tetragonal Zn3Co4V (No. 123) was studied in DFT-r2SCAN, where its magnetic moment equals 0.00 μ_B/atom.
Within DFT-PBEsol, rhombohedral HfY2N2 (No. 166) is found to have a magnetic moment of 0.00 μ_B/atom.
rhombohedral VCe3O6 (No. 148) was studied in r2SCAN+U, where its magnetic moment equals 0.50 μ_B/atom.
Within r2SCAN+rVV10, orthorhombic Cu5K2Te5 (No. 63) is found to have a magnetic moment of 0.00 μ_B/atom.
Within DFT-r2SCAN, rhombohedral Mg3Si9B36C (No. 160) is found to have a magnetic moment of 0.00 μ_B/atom.
hexagonal V2Ti3Ge3 (No. 193) was studied in DFT-PBEsol, where its magnetic moment equals 0.00 μ_B/atom.
trigonal Mg5BaAs4 (No. 164) was studied in DFT-r2SCAN, where its magnetic moment equals 0.00 μ_B/atom.
Within DFT-r2SCAN, tetragonal HgCu2Tm2 (No. 127) (remark: 4f moments left out) is found to have a magnetic moment of 0.03 μ_B/atom.
Within DFT-r2SCAN, tetragonal AlMnPt2 (No. 139) is found to have a magnetic moment of 0.00 μ_B/atom.
orthorhombic MgCa3O4 (No. 65) was studied in DFT-r2SCAN, where its magnetic moment equals 0.00 μ_B/atom.
rhombohedral CdHgSeS (No. 160) was studied in DFT-r2SCAN, where its magnetic moment equals 0.00 μ_B/atom.
Within DFT-r2SCAN, rhombohedral Nb2HfC2 (No. 166) is found to have a magnetic moment of 0.00 μ_B/atom.
Within r2SCANh, inverse spinel Zn2SnO4 (Imma) is found to have a magnetic moment of 0.00 μ_B/atom.
BaNb2O3(PO4)2 (R-3c) was studied in DFT-HSE06, where its magnetic moment equals 0.00 μ_B/atom.
trigonal NiNaIO6 (No. 149) was studied in r2SCAN+U, where its magnetic moment equals 0.00 μ_B/atom.
rhombohedral Rh2La4Br3 (No. 166) was studied in r2SCAN+D4, where its magnetic moment equals 0.00 μ_B/atom.
trigonal In6Cs2Ge3Te14 (No. 164) was studied in DFT-r2SCAN, where its magnetic moment equals 0.00 μ_B/atom.
Within DFT-r2SCAN, CdTeI (C2/m) is found to have a magnetic moment of 0.00 μ_B/atom.
rhombohedral Hf7Ca2O16 (No. 148) was studied in PBE0, where its magnetic moment equals 0.00 μ_B/atom.
Li2Cu7Zn3 (Fmmm) was studied in DFT-r2SCAN, where its magnetic moment equals 0.00 μ_B/atom.
Within DFT-r2SCAN, hexagonal TiS (No. 187) is found to have a magnetic moment of 0.00 μ_B/atom.
Within r2SCAN+U, Cu2Nb2O7 (C2/c) is found to have a magnetic moment of 0.00 μ_B/atom.
monoclinic Nb2Se2S (No. 11) was studied in DFT-r2SCAN, where its magnetic moment equals 0.00 μ_B/atom.
cubic Bi3Ba4 (No. 220) was studied in r2SCAN+rVV10, where its magnetic moment equals 0.00 μ_B/atom.